Calculated properties

HSE06 run on Al2Lu6O (space group Fm-3m, cubic) finished: formation energy per atom = -0.80 eV/atom